{"compound": "W3CrB4", "space_group": "P1", "system": "B-site Ga (site 4 of 4), 1 out of 16", "method": "DFT-HSE06", "substitution energy [eV]": 2.8}